Computed values

PBEsol, with the gap widened to HSE06's run on Sm₂O₂S (P3̄m1) (remark: 4f levels left out) finished: ε_∞ (scissor-corrected to the HSE06 gap) = 4.7, static permittivity ε_s (HSE06-corrected band gap) = 15.0
PBEsol, with the gap widened to HSE06's run on ferroelectric LiNbO₃ finished: ε_∞ (scissor-corrected to the HSE06 gap) = 4.6, static permittivity ε_s (HSE06-corrected band gap) = 30.9
PBEsol, with the gap widened to HSE06's run on Cd₃Se₂S (Cc) finished: ε_∞ (scissor-corrected to the HSE06 gap) = 6.0, static permittivity ε_s (HSE06-corrected band gap) = 9.6
PBEsol, with the gap widened to HSE06's run on Ba₂P₇Br (P2₁/m) finished: ε_∞ (scissor-corrected to the HSE06 gap) = 6.3, static permittivity ε_s (HSE06-corrected band gap) = 12.9